Formula	System	Method	Remark	Solution energy (taking up fluorite CeO2 and giving off monoclinic HfO2) [eV per Ce]
polar o-phase (Pca21) HfO₂ (001) film with 6 layers of metal ions and vacuum on both sides	polar c axis, 1×2 cell, 2 OH⁻ on the P+ face, 2 H⁺ on the P− face and 1 Ce_Hf per 52 Å², Ce in the P+ surface cation layer	r2SCAN+rVV10	not checked against measurements	-0.384